{"formula": "Zr2RhAu6", "sg": "C2/m", "case": "(100) surface, 12.0 Å film", "xc": "HSE12s", "mean density of states in a window of roughly ±0.2 eV centred on EF [states/eV per atom]": 0.513}
{"formula": "gold tin phosphide (AuSn5P4)", "sg": "I4/mmm, #139", "xc": "r2SCAN+SOC", "mean density of states in a window of roughly ±0.2 eV centred on EF [states/eV per atom]": 0.381}
{"formula": "barium arsenide (Ba2As)", "sg": "Fm-3m, #225", "case": "(110) facet, 8.2 Å film", "xc": "r2SCAN+SOC", "mean density of states in a window of roughly ±0.2 eV centred on EF [states/eV per atom]": 0.921}
{"formula": "rocksalt yttrium monosulfide", "case": "(001) facet, 10.9 Å film", "xc": "DFT (r2SCAN)", "mean density of states in a window of roughly ±0.2 eV centred on EF [states/eV per atom]": 0.490}